bixbyite In₂O₃ in #206, O–Hf complex (Oᵢ–Hf_In), charge 0, spin 1/2, on the In site with 6 O at a mean 2.19 Å, about C1 symmetry, nucleus: In with 6 O at 2.09 to 2.22 Å, 3.8 Å from the atom with the most spin; PBEsol on HSE06 geometries (remark: this charge is never the stable one; the isotropic part lacks core polarization); Fermi contact hyperfine parameter a of ¹¹⁵In: -36.0 MHz; ¹¹⁵In dipolar hyperfine coupling T (A∥ = A_iso + 2T): 3.29 MHz